compound	space group	case	method	remark	result
gaseous InMe(iBu)⁻	-	singlet, anion of: isobutyl(methyl)indium	ωB97X-D3(BJ)	-	vibrational zero-point energy 4.169 eV
gas-phase reaction [V(OMe)4]2 → 2 V(OMe)4	-	-	r2SCAN-D4//PBE0-D3(BJ)	not checked against measurements; a ground state's spin is unsure	enthalpy of dissociation at 298 K 103.6 kJ/mol
Sn(NMe2)4 adsorbed on hydroxylated monoclinic HfO2(-111), with 2.3 terminal OH and 2.3 bridging OH per nm²	-	not dissociated, surface concentration 0.76E14 cm-2	RPBE-D3//r2SCAN+rVV10	not checked against measurements; at best metastable, as a reacted form is lower in r2SCAN+rVV10	E_slab+ads − E_slab − E_ads,free -1.81 eV
removal of one chlorine atom from an isolated PCl5 molecule to leave PCl4	-	-	ωB97M-V//ωB97X-D3(BJ)	not checked against measurements	ΔE_diss(0 K) 2.37 eV
reaction Ru(C6H6)(chd)* → Ru(chd)* + C6H6* on Ru(0001) precovered with 3.8 NH per nm²	-	1.59 nm² cell, chd: 1,3-cyclohexadiene	RPBE//rev-vdW-DF2	the path may rise further; any barrier to entering the layer is left out; only an estimate, as no saddle converged	ETS − E(gas-phase reactant) 1.86 eV
magnesium impurity at the CSL Σ3 (111)[1-10] symmetric tilt boundary in face-centred cubic copper	-	areal solute density 1/0.66 nm⁻²	PBEsol	only its sign in r2SCAN was checked against measurements	Rice-Wang strengthening energy per solute atom (positive = strengthening, negative = embrittling), solute in its most stable site on either fracture surface -0.63 eV
fluorine substituting for oxygen in amorphous indium gallium zinc oxide (In:Ga:Zn = 1:3:2)	-	-	HISS	a learned potential made the glass; not checked against measurements; some of its traps are shallow in r2SCAN, and may ionise in a larger cell	standard deviation of the ε(+1/-1) transition level across defect sites 0.19 eV
InGaZnO4 in the amorphous phase	-	O atom (bonded to 1 In, 1 Ga and 1 Zn; 2.38 Å from the defect) at interstitial H (charge -1; as a hydroxyl; nearest metals Zn at 2.3 Å, Zn at 2.5 Å, Ga at 2.6 Å, Zn at 2.6 Å and Ga at 2.7 Å)	r2SCAN	not checked against measurements; a learned potential made the glass; metals trap two of the electrons, and in HSE06 such forms are almost never as stable as charge +1; without the cell's charged background, about 0.2 eV higher per unit of positive charge; with the core hole its sign may differ	initial-state contribution to the O 1s binding energy shift from the average over O atoms in the defect-free film -0.53 eV; initial-state O 1s core-level binding energy shift relative to the same atom in the defect-free structure -0.34 eV
the reaction Si2H6* → SiH3SiH2* + H* on Rh(111) precovered with 6.0 Cl per nm²	-	1.01 nm² cell	harmonic transition-state theory on r2SCAN+rVV10//rev-vdW-DF2	the same calculation in rev-vdW-DF2 missed its lab check on clean surfaces' barriers; the saddle has no imaginary mode on a rigid slab; the saddle is mainly another motion than the bond's breaking; the slab's lower magnetic state isn't used	log10 of the reactive uptake coefficient at 300 °C, excluding site blocking by the layer -0.6
GaP	-	sodium hopping between interstitial positions, path: the lowest for long-range travel, charge +1	HSE06	a rival form or path lies close; not checked against measurements	volume of migration, defined as +∂Em/∂p 5.0 Å³; rate of change of the diffusion barrier with equibiaxial tensile strain in the (001) plane -31 meV/%; min. dE_m/dε over orientations (uniaxial stress ∥ [110], tensile ε > 0) -49 meV/%; largest (most positive) strain coefficient of the migration energy among orientations, under uniaxial tension along [110] 18 meV/%
Ni3Sb	Pmmn	cell chosen so that a < b	r2SCAN with spin–orbit coupling + Boltzmann transport	the same calculation in r2SCAN missed its lab check	a-axis electron mean free path at 295 K, ρλ/ρph 7.56 nm; b-axis electron mean free path at 295 K, ρλ/ρph 7.39 nm; EMFP at 295 K, ∥ c (ρλ product / phonon-limited resistivity) 7.40 nm; current-weighted average electronic mean free path in the a direction at 295 K 7.99 nm; current-weighted electron MFP along b at 295 K 8.00 nm; current-weighted average electronic mean free path in the c direction at 295 K 7.85 nm
beta-MoSi2	P6222	Br on Si's site, in the growth that favours it most, with chemical potentials relative to the elements of -1.08 eV for Br and -0.49 eV for Si	r2SCAN with HSE06 band edges	an unsure finite-size correction; the defect may not keep this charge in a larger cell; not checked against measurements	formation energy E_f of the defect with charge +3 for a Fermi level at the top of the valence band 6.79 eV; formation energy E_f of the defect with charge +2 for a Fermi level at the top of the valence band 6.51 eV
Mg-Zr co-doped wurtzite AlN with 16.7% Mg and 16.7% Zr on the cation sites	-	(0001) film, +1% epitaxial strain, one Al32Mg8Zr8N48 SQS supercell	PBEsol	the same calculation in r2SCAN+rVV10 missed its lab check	kt2 (electromechanical coupling) 25.8 %
a-InZnO (In:Zn = 2:1)	-	O atom (bonded to 3 In and 1 Zn at 2.10 to 2.36 Å), defect-free, melt-quenched sample 2	HSE06 on r2SCAN geometries	such values missed their lab check; a learned potential made the glass	¹⁷O quadrupolar coupling constant C_Q 2.40 MHz
elementary step AlHF* → AlH* + F* at the Al/Ir-terminated (110) surface of IrAl	-	-	harmonic transition-state theory on optB88-vdW//rev-vdW-DF2	the same calculation in rev-vdW-DF2 missed its lab check on barriers; a bond is so stretched that an adsorbate may be little more than its pieces	log10 of the forward rate constant in s⁻¹ at 200 °C -3.4; log10 of the forward rate constant in s⁻¹ at 300 °C -0.6; log10 of the forward rate constant in s⁻¹ at 400 °C 1.3
CH2CH/Ir(111)	-	-	rev-vdW-DF2	this method missed its lab check; some starts fell apart, so it may be short-lived	ΔEf [CH4(g)/H2(g) reference] 1.30 eV
Al2O3 on 4H-SiC(0001)	-	C atom (bonded to 1 H at 1.09 Å and 3 Si at 1.86 to 1.88 Å; 0.9 Å into the 4H-SiC from the interface at the C face (000-1) of 4H-SiC) in a stack	HSE06	one small model of the interface	ground-state intrinsic atomic orbital (IAO) charge on the carbon atom -0.98 e
surface-bound CO on the (111) facet of molybdenum	-	lateral cell area: 1.2 nm²	rev-vdW-DF2	the surface itself rearranges; at best metastable in rev-vdW-DF2; lies above a mixture of thinner and denser layers in rev-vdW-DF2	surface work function at 18.3 adsorbates/nm² 5.73 eV; average QTAIM (Bader) charge per adsorbate at 18.3 nm⁻² -0.57 e
Ti substituted for Al at the (211) twin boundary of θ-phase CuAl2	-	Al-site substitution, d = 1.3 Å from the GB plane, GB area per solute 0.74 nm²	r2SCAN	not checked against measurements	segregation energy from substitutional solution in the CuAl2 bulk (negative when the solute is bound) -0.16 eV
Si	Fd-3m	γ-line for a rigid shift of 1/2[1-10] on the (111) plane, shuffle set, 2% biaxial tensile strain in the slip plane	PBEsol on r2SCAN geometries	not checked against measurements	γus (normal and lateral relaxation) 1478 mJ/m²
the reaction HfCl2* → HfCl* + Cl* on Si-terminated HfSi(210) (axes b < c < a)	-	-	harmonic transition-state theory on rev-vdW-DF2	this method missed its lab check on barriers	log10 of the forward rate constant in s⁻¹ at 200 °C -1.1; log10 of the forward rate constant in s⁻¹ at 300 °C 1.4; log10 of the forward rate constant in s⁻¹ at 400 °C 3.2; base-10 logarithm of the per-site reverse rate constant in s⁻¹ at 300 °C and unit coverages 10.2
hydrogenated amorphous carbon (a-C:H) with 36% H (modelled as C96H54)	-	one Ar atom, at one cell's bottleneck, in a ring of 21 C atoms, centred 1.32 Å from the nearest atom of the undisturbed glass, closest contact Ar to H 2.17 Å, at the transition state	r2SCAN+rVV10	the glass is a bond-switching model	argon partial charge from Bader analysis -0.02 e; maximum displacement d_max of any glass atom 1.02 angstrom; glass strain energy 0.88 eV
α-AlF3(01-12) with one added AlF3 unit	-	reaction Al(hfac)3* → Al(hfac)3(g) at the added Al atom (originally bonded to 5 F), 1.92 nm² cell	HSE06-D3(BJ)//r2SCAN+rVV10	not checked against measurements; a state may be metastable	etch product desorption energy 2.64 eV
clean TiN(100) surface	-	MoOCl4 adsorbed on a full inhibitor layer of acetic acid (bound by AcOH → C2H3O2* + ½ H2; 5.6 per nm²), slab cell with a surface area of 1.78 nm²	rev-vdW-DF2//r2SCAN+rVV10	not checked against measurements; the adsorbed precursor is ionized, so this holds only at about one per cell	adsorption energy for molecular (undissociated) adsorption, negative if favourable -1.72 eV